First-principles data

Formula & Space group & Case & Method & Electron affinity [eV] \\
\hline
hexagonal KMgSb (10-10) & #186 & 8.3-Å-thick slab & PBE0@PBE & 1.37 \\
Ge2BiSbTe5 & Cm & (010) surface, 6.1 Å film & LDA & 4.00 \\
orthorhombic RbTlTe (010) & #62 & 7.7-Å-thick slab & GGA-PBEsol & 2.79 \\
orthorhombic GeSe2 (010) & #43 & 10.1-Å-thick slab & r²SCAN & 4.76 \\